At the r²SCAN level, In15.5Si9.7Sn5.2W4.1O65.5 glass (remark: a learned potential made the glass) shows a static dielectric constant ε0 of 12.2.
At the r²SCAN level, amorphous In65Zn18Ga11Sn6 oxide (remark: a learned potential made the glass) shows a static dielectric constant ε0 of 15.4.
According to r²SCAN, Ge27.6Ta4.9O67.5 glass (remark: a learned potential made the glass) has a static dielectric constant ε0 of 7.25.
At the r²SCAN level, germanium-arsenic-selenium glass (11 at.% Ge, 8 at.% As and 81 at.% Se) (remark: a learned potential made the glass) shows a static dielectric constant ε0 of 8.66.
At the r²SCAN level, Al19.3Mg13.6Si8.2O58.9 glass (remark: a learned potential made the glass) shows an E_form of -3.021 eV atom⁻¹.
According to r²SCAN, Hf25.6Zr3.9Ta3.3O67.2 glass (remark: a learned potential made the glass) has a static dielectric constant ε0 of 19.0.
At the r²SCAN level, amorphous Ge19S63Se18 (remark: a learned potential made the glass) shows a static dielectric constant ε0 of 6.13.
According to r²SCAN with HSE06's shift, amorphous Si37B34P29 oxide (remark: a learned potential made the glass) has a calculated optical gap E_opt from Tauc extrapolation of 7.83 eV and a RI at 633 nm of 1.490.
At the r²SCAN+rVV10 level, amorphous Ge22Sb22Se34Te22 (remark: a learned potential made the glass) shows a density (d) of 5.227 g/cc, an elastic modulus of 20.6 GPa, a ⟨CN⟩ of 2.74, an average nearest-neighbor bond length of 2.644 Å and an E_form of -0.0864 eV atom⁻¹.
According to r²SCAN, molybdenum-yttrium-zirconium-aluminum glass (51 at.% Mo, 20 at.% Y, 17 at.% Zr and 12 at.% Al) (remark: a learned potential made the glass) has a density (d) of 7.041 g/cc, a ⟨CN⟩ of 12.4, an average nearest-neighbor bond length of 3.063 Å and an E_form of 0.137 eV atom⁻¹.
At the r²SCAN+rVV10 level, tin-germanium-tellurium glass (6 at.% Sn, 50 at.% Ge and 44 at.% Te) (remark: a learned potential made the glass) shows a density (d) of 5.603 g/cc, an elastic modulus of 35.8 GPa, a ⟨CN⟩ of 3.13, an average nearest-neighbor bond length of 2.690 Å and an E_form of 0.0572 eV atom⁻¹.
According to r²SCAN, Si27.1Al6.9B2.2O56.2N7.7 glass (remark: a learned potential made the glass) has a static dielectric constant ε0 of 4.80.
According to r²SCAN+rVV10, Si23.8Mg20.3O31.9N24 glass (remark: a learned potential made the glass) has a density (d) of 2.848 g/cc, an elastic modulus of 131 GPa, a mean cationic coordination number ⟨CN⟩ of 4.27, an average nearest-neighbor bond length of 1.876 Å and an E_form of -2.15 eV atom⁻¹.
At the r²SCAN level, iron-tungsten-boron glass (66 at.% Fe, 14 at.% W and 20 at.% B) (remark: a learned potential made the glass) shows a density (d) of 9.659 g/cc, a ⟨CN⟩ of 12.2, an average nearest-neighbor bond length of 2.516 Å and an E_form of 0.108 eV atom⁻¹.
According to r²SCAN with HSE06's shift, amorphous Ti52Ba25Zr15Si8 oxide (remark: a learned potential made the glass) has a calculated optical gap E_opt from Tauc extrapolation of 4.48 eV and a RI at 633 nm of 2.061.
According to r²SCAN with HSE06's shift, Al23.7Zr10.5Hf4Y2O44.2N15.5 glass (remark: a learned potential made the glass) has a calculated optical gap E_opt from Tauc extrapolation of 3.84 eV and a RI at 633 nm of 2.048.
At the r²SCAN level, Si25.8Li10.2Na4.9O59.1 glass (remark: a learned potential made the glass) shows a static dielectric constant ε0 of 5.34.
According to r²SCAN with HSE06's shift, amorphous Sn46Zn46W8 oxide (remark: a learned potential made the glass) has a calculated optical gap E_opt from Tauc extrapolation of 2.83 eV and a RI at 633 nm of 2.064.
At the r²SCAN with HSE06's shift level, Sn21.3Ga9.4Ge4.2O65.1 glass (remark: a learned potential made the glass) shows a RI at 633 nm of 2.025.
According to r²SCAN with HSE06's shift, amorphous Zr36Ti27Hf22La15 oxide (remark: a learned potential made the glass) has a calculated optical gap E_opt from Tauc extrapolation of 4.50 eV and a RI at 633 nm of 2.167.
At the r²SCAN level, germanium-tellurium-sulfur glass (30 at.% Ge, 15 at.% Te and 55 at.% S) (remark: a learned potential made the glass) shows a static dielectric constant ε0 of 7.58.
At the r²SCAN+rVV10 level, germanium-antimony-tellurium glass (15 at.% Ge, 30 at.% Sb and 55 at.% Te) (remark: a learned potential made the glass) shows a density (d) of 5.834 g/cc, an elastic modulus of 24.7 GPa, a ⟨CN⟩ of 2.79, an average nearest-neighbor bond length of 2.840 Å and an E_form of 0.0256 eV atom⁻¹.
At the r²SCAN with HSE06's shift level, amorphous Ge29As22Se27S22 (remark: a learned potential made the glass) shows a RI at 1550 nm of 2.852.
According to r²SCAN with HSE06's shift, amorphous Sb44As22Te34 (remark: a learned potential made the glass; this method failed a lab check: Tauc gap, between like materials) has a calculated optical gap E_opt from Tauc extrapolation of 0.415 eV.